Simulation summary

HF adsorbed on Al/Ir-terminated IrAl(110) / detailed balance with unit sticking on rev-vdW-DF2 (remark: this method missed its lab check on binding energies) / desorption rate constant at 200 °C, log10(k/s⁻¹): 11.8 / desorption rate constant at 300 °C, log10(k/s⁻¹): 12.3 / desorption rate constant at 400 °C, log10(k/s⁻¹): 12.6